crystal & case & method & remark & result \\
\hline
methyl-terminated amorphous SiO$_{2}$ with residual OH (2.8 Si-CH$_{3}$ and 1.4 OH per nm²), a model of SiOCH & reaction O-H* + MoCl5 → O-MoCl4* + HCl, 1.45 nm² cell, gas at 10 Pa & transition-state theory on HSE06-D3(BJ)//r2SCAN+rVV10 & r2SCAN+rVV10 missed its lab check on sticking probabilities; one patch of a glass that a learned potential made; the slab may have a lower form & Arrhenius activation energy of the reaction from the adsorbed state at 250 °C 0.51 eV; log10 of the surface reaction rate constant relative to the adsorbed state, k in s⁻¹, T = 250 °C 7.5; log10(k$_{rev}$/s⁻¹) at 250 °C 5.4; log10 of the reactive sticking probability at 250 °C -2.6 \\
clean TiN(100) & tricarbonyl(2,3-dimethylbutadiene)ruthenium adsorbed on a full inhibitor layer of butanethiol (bound by BuSH → C4H9S* + ½ H2; 5.6 per nm²), 1.78 nm² cell, gas at 10 Pa & transition-state theory on optB88-vdW//r2SCAN+rVV10 & not checked against measurements; its electronic state is in doubt; the reference layer relaxed to a lower form; with estimated vibrations & log10 of the equilibrium site occupancy (fraction of sites) by the intact molecule at 250 °C, neglecting reactions -9.5 \\
the gas-phase dissociation CF2ClBr⁻ → CF2Cl + Br⁻ & - & ωB97M-V//ωB97X-D3(BJ) & not checked against measurements & dissociation energy at 0 K 0.53 eV \\
free-standing (111) slab of polar orthorhombic (Pca21) ZrO$_{2}$ with 5 cation layers & polar axis c, with 2 × (OH⁻ added on the positive face and H⁺ added on the negative face) per 46 Å² cell & r2SCAN+rVV10 & not checked against measurements; sensitive to the arrangement of H & vacuum level on the side the polarization points toward minus that on the opposite side 0.02 eV; ionisation energy minus that of the adsorbate-free film (taken from the bulk valence band edge, mean of both sides) -1.69 eV \\
the reaction Mo(PF2)* → Mo* + PF2* on Mo(110) & - & harmonic transition-state theory on optB88-vdW//rev-vdW-DF2 & the same calculation in rev-vdW-DF2 missed its lab check on barriers; the saddle has no imaginary mode on a rigid slab & base-10 logarithm of the forward reaction rate constant in s⁻¹ at 200 °C 10.9; base-10 logarithm of the forward reaction rate constant in s⁻¹ at 300 °C 11.1; base-10 logarithm of the forward reaction rate constant in s⁻¹ at 400 °C 11.3; log10 k$_{b}$ (s⁻¹ per site, unit coverages) at 300 °C 10.3 \\
amorphous phase of In-Ga-Zn-O with 2:1:2 cation stoichiometry & Zn atom (bonded to 4 O at 1.93 to 2.10 Å), defect-free, quenched sample 2 & r²SCAN & such values missed their lab check; a learned potential made the glass & ⁶⁷Zn NQCC (C_Q) -16.8 MHz; asymmetry parameter of the nuclear quadrupole interaction 0.72 \\
bare Ru(0001) surface & reaction C4H11OSi* + H2O → SiMe3(OMe) + OH* at a full inhibitor layer of methoxytrimethylsilane (bound by SiMe3(OMe) → SiC4H11O* + ½ H2; 2.5 per nm²), 1.57 nm² cell & r2SCAN+rVV10 & some of the layer's molecules broke further as it was packed & H–C separation at the saddle point for the bond that forms 1.37 Å; d$_{TS}$(O–H) of the bond cleaved in the reaction 1.24 Å; smallest of the 3 scissile carbon–ruthenium bond distances at the transition state 2.35 Å; longest carbon–ruthenium distance in the transition state among the 3 such bonds broken in the reaction 3.62 Å; d$_{TS}$(O–Ru) of the bond cleaved in the reaction 2.83 Å; lower limit on the imaginary-mode wavenumber at the TS 1214 cm^-1 \\
amorphous Si3N4 with 4.3 NH2 and 4.3 NH per nm² & bis(cyclopentadienyl)dimethylhafnium adsorbed, 1.16 nm² cell & r2SCAN+rVV10 & one patch of a glass that a learned potential made; the slab has a lower form & change in the cell's dipole moment on adsorption (positive if its positive end points outward) -0.18 e Å; ΔE$_{ZPE}$ of adsorption 0.02 eV; harmonic adsorption entropy at 250 °C and 1 bar -188 J/(mol K) \\